TaMo2ReS8 (P3m1, no. 156) / SevenNet-l3i5 (machine-learned potential) (remark: doubtful: it includes the strain energy of another functional's geometry) / formation energy -0.75 eV/atom
VZn$_{3}$ (Pm$\bar{3}$m) / PET-OMat-S (machine-learned potential) / formation energy -0.05 eV/atom
Sc2InN3 (C2/m), C2/m order with 39% unlike pairs / SevenNet-l3i5 (machine-learned potential) / formation energy -1.20 eV/atom
SrCaScGeO$_{6}$ (F$\bar{4}$3m) / MACE-MPA-0 (machine-learned potential) / formation energy -2.69 eV/atom
Pd$_{4}$SiGe$_{3}$ (Pm) / DFT-r2SCAN (remark: doubtful: it includes the strain energy of another functional's geometry) / formation energy -0.44 eV/atom
ScSb$_{3}$Se$_{4}$Te$_{2}$ (R3m) / PBE+D3(BJ) / formation energy -0.51 eV/atom
Na$_{2}$TaNbO$_{6}$ (P4/m) / MACE-MPA-0 (machine-learned potential) / formation energy -2.69 eV/atom
K3Na2Br5 (I4/mmm) / DFT-r2SCAN / formation energy -1.97 eV/atom
InBAsSb (Pm) / DFT-r2SCAN / formation energy 0.24 eV/atom
L11 CuNi (R$\bar{3}$m) / PET-OMat-S (machine-learned potential) / formation energy 0.01 eV/atom
WReS$_{2}$Te$_{2}$ (P$\bar{6}$m2) / PET-OMat-S (machine-learned potential) (remark: doubtful: it includes the strain energy of another functional's geometry) / formation energy -0.23 eV/atom
AlPb$_{2}$NbO$_{6}$ (Amm2), Amm2 atomic arrangement with 67% mixed pairs / DFT-PBE / formation energy -2.11 eV/atom
NiSBr (Pmmn) / rev-vdW-DF2 / formation energy -0.52 eV/atom
theta-Al$_{2}$Cu / PET-OMat-S (machine-learned potential) / formation energy -0.14 eV/atom; vs experimental value: formation enthalpy = -9.75 kcal/mol (298 K)
RuCo$_{3}$PtSi$_{10}$ (Imm2) / DFT (LDA) (remark: doubtful: it includes the strain energy of another functional's geometry) / formation energy -0.52 eV/atom
LaPdInO$_{4}$ (I4mm) / MACE-MPA-0 (machine-learned potential) / formation energy -1.89 eV/atom